DFT results

DFT (PBE) gives Cd3MnZn2O6 (space group Cm) a Zn–neighbour distance averaged over the 4 closest atoms of 2.026 Å and a Mn–neighbour distance averaged over the 4 closest atoms of 2.044 Å.
DFT (PBE) predicts that SrTa3C6 (space group R3m) has a formation energy of 0.12 eV/atom.
DFT (PBE) predicts that a (001) slab of lanthanum bismuthide (about 10 Å thick) has a work function φ of 3.60 eV.
DFT (PBEsol) gives a (1 0 1)-oriented L10 NiFe surface (space group P4/mmm) (8.2 Å film) (remark: doubtful: it includes the strain energy of another functional's geometry) a surface energy of 2.51 J/m2.